With r2SCAN, we obtain for Ge (Fd-3m) doped with 1.56 at.% substitutional N (6.8×10²⁰ cm⁻³) (periodic array of neutral dopants, at the undoped r2SCAN lattice, no spin-orbit coupling, conduction band edge taken at L) (remark: not checked against measurements) a position of the Γ conduction-band minimum relative to E_c before doping of -0.061 eV and a conduction valley offset ΔE_Δ from the band edge at k/k_X = 0.81 in the undoped crystal of 0.346 eV.